| formula | case | functional | remark | Gibbs free energy of the reactant complex relative to the separated reactants at 25 °C [kJ mol⁻¹] | free energy of the Si–O bond-forming transition state TS1 relative to the isolated reactants at 25 °C [kJ mol⁻¹] | Gibbs free energy of the intermediate (bond intact) relative to the separated reactants at 25 °C [kJ mol⁻¹] | G_rel of TS2 (Si–O formation, Si–Si and O–O scission, 25 °C, zero at isolated reactants) [kJ mol⁻¹] | Gibbs energy ΔG of the post-reactive complex relative to the reactants at infinite separation (25 °C) [kJ mol⁻¹] |
|---|---|---|---|---|---|---|---|---|
| the aqueous oxidation of the Si-Si bond of Si(BH3⁻)(SiH3)(OH)-SiH3 (a cluster model of silicon with boron) by HO2⁻ | 3 further explicit waters, etchant at 1 mol/L, multistep oxidation | ωB97M-V/SMD//B3LYP-D4 | this method missed its lab check; continuum solvation is poor at so high a charge | 15.4 | 37.2 | 32.4 | 59.9 | -509.5 |